DFT results

## bare tungsten(110), reaction MoCl5 → MoCl4* + Cl* at a full inhibitor layer of butanal (bound by butanal → C4H7O* + ½ H2; 4.0 per nm²), less one molecule per cell,, slab cell with a surface area of 1.48 nm²
r2SCAN+rVV10 results
remark: other bonds change too; the inhibitors move aside, over an unknown barrier
transition-state Bader charge of the reacting Mo atom: 1.10 e
transition-state Bader charge of the reacting Cl atom: -0.61 e

## Mo(110), with half a layer of O in threefold hollows (2×1), reaction Ru(EtCp)2 → C14H17Ru* + H* (by C-H scission, on the surface's metal atoms; Ru(EtCp)2 = bis(ethylcyclopentadienyl)ruthenium), 1.12 nm² cell
r2SCAN+rVV10 results
transition-state Bader charge of the reacting Mo atom: 0.61 e
transition-state Bader charge of the reacting C atom: -0.44 e
transition-state Bader charge of the reacting H atom: -0.09 e

## amorphous WO3 with 4.1 OH per nm² (a model of tungsten's native oxide), carrying the product of Mo(PhEt)2 → Mo(PhEt)* + PhEt, reaction Mo(PhEt)* + H2 → MoH(PhEt·H)*, slab cell with a surface area of 1.46 nm²
r2SCAN+rVV10 results
remark: one patch of a glass that a learned potential made; the precursor's own reaction is doubtful
transition-state Bader charge of the reacting Mo atom: 1.73 e
transition-state Bader charge of the reacting C atom: 0.03 e